Computed values

Within transition-state theory on r2SCAN+rVV10, the reaction [C2H3O2]* + Ru(EtCp)2 → EtCp* + [C2H3O2]Ru(EtCp)* (Ru(EtCp)2 = bis(ethylcyclopentadienyl)ruthenium) at a full inhibitor layer of acetic acid (bound by AcOH → C2H3O2* + ½ H2; 7.4 per nm²), less one molecule per cell, on bare W(110) (1.48 nm² cell, gas at 10 Pa) (remark: not checked against measurements; from a constrained structure, not a true saddle; with estimated vibrations) is found to have a log10 of the prefactor of the reaction from the adsorbed state in s⁻¹ (250 °C) of 12.6 and a log10 of the rate constant of the reaction from the adsorbed state in s⁻¹ (250 °C) of -49.7.